Computed values

non-crystalline In-Zn oxide of metal composition In:Zn = 2:1, In atom (bonded to 5 O; 3.12 Å from the defect) at interstitial H (charge -1; as a hydroxyl; nearest metals Zn at 2.4 Å, Zn at 2.5 Å, Zn at 2.5 Å, Zn at 2.6 Å and In at 3.0 Å)
functional: LAK on r2SCAN geometries
remark: such values missed their lab check, which had only other elements; a learned potential made the glass; it may ionize in a larger cell; metals trap two of the electrons, and in HSE06 such forms are almost never as stable as charge +1
quadrupole coupling C_Q of ¹¹⁵In: -302 MHz

amorphous In-Ga oxide (In:Ga = 2:1), In atom (bonded to 5 O; to 6 O without the defect; 2.65 Å from the defect) at an O vacancy (charge +2; the missing O was bonded to 4 In; nearest metals In at 2.2 Å, In at 2.4 Å, In at 2.6 Å, In at 2.7 Å and In at 3.5 Å)
functional: LAK on r2SCAN geometries
remark: such values missed their lab check, which had only other elements; a learned potential made the glass
quadrupole coupling C_Q of ¹¹⁵In: -208 MHz

non-crystalline In-Ga oxide of metal composition In:Ga = 1:2, In atom (bonded to 6 O; 3.95 Å from the defect) at an O vacancy holding two H (charge 0; as two H on metals; the missing O was bonded to 3 Ga; nearest metals Ga at 1.9 Å, Ga at 2.3 Å, Ga at 2.4 Å, Ga at 2.9 Å and Ga at 3.0 Å)
functional: HSE06 on r2SCAN geometries
remark: such values missed their lab check, which had only other elements; a learned potential made the glass
quadrupole coupling C_Q of ¹¹⁵In: 164 MHz

amorphous InGaZnO_x (In/Ga/Zn molar ratio 1/1/4), In atom (with a share of the trapped electrons; neighbours O at 2.05, 2.13, 2.18 and 2.19 Å; nearest metal Zn at 2.84 Å; 6.68 Å from the defect) at interstitial H (charge -1; as a hydroxyl; nearest metals Zn at 2.5 Å, Zn at 2.5 Å, Zn at 2.5 Å, Zn at 2.8 Å and Ga at 3.2 Å)
functional: LAK on r2SCAN geometries
remark: such values missed their lab check, which had only other elements; a learned potential made the glass; it may ionize in a larger cell; metals trap two of the electrons, and in HSE06 such forms are almost never as stable as charge +1
quadrupole coupling C_Q of ¹¹⁵In: 191 MHz
field-gradient asymmetry η: 0.36

amorphous InGaZnO_x (In/Ga/Zn molar ratio 2/3/1), In atom (bonded to 5 O and 1 H; to 5 O without the defect; 1.99 Å from the defect) at interstitial H (charge -1; as H on metal; nearest metals Ga at 1.9 Å, Ga at 2.0 Å, In at 2.0 Å, Zn at 2.6 Å and In at 3.3 Å)
functional: HSE06 on r2SCAN geometries
remark: such values missed their lab check, which had only other elements; a learned potential made the glass; usually not the lowest form at this charge
quadrupole coupling C_Q of ¹¹⁵In: -126 MHz

non-crystalline In-Zn oxide of metal composition In:Zn = 5:1, In atom (bonded to 5 O; 3.04 Å from the defect) at interstitial H (charge +1; as a hydroxyl; nearest metals In at 2.6 Å, In at 2.7 Å, In at 2.8 Å, In at 2.9 Å and In at 3.0 Å)
functional: LAK on r2SCAN geometries
remark: such values missed their lab check, which had only other elements; a learned potential made the glass
quadrupole coupling C_Q of ¹¹⁵In: 168 MHz

non-crystalline In-Zn oxide of metal composition In:Zn = 1:3, In atom (bonded to 6 O; 3.95 Å from the defect) at interstitial H (charge -1; as H on metal; nearest metals Zn at 1.6 Å, Zn at 1.7 Å, Zn at 2.0 Å, Zn at 2.6 Å and Zn at 3.4 Å)
functional: HSE06 on r2SCAN geometries
remark: such values missed their lab check, which had only other elements; a learned potential made the glass; usually not the lowest form at this charge
quadrupole coupling C_Q of ¹¹⁵In: -171 MHz

amorphous InGaZnO_x (In/Ga/Zn molar ratio 3/1/1), In atom (bonded to 6 O; to 5 O without the defect; 2.55 Å from the defect) at interstitial H (charge +1; as a hydroxyl; nearest metals In at 2.3 Å, In at 2.6 Å, In at 2.7 Å, In at 2.9 Å and In at 3.3 Å)
functional: r2SCAN
remark: such values missed their lab check, which had only other elements; a learned potential made the glass; includes a lasting rearrangement of the glass
quadrupole coupling C_Q of ¹¹⁵In: 190 MHz
field-gradient asymmetry η: 0.33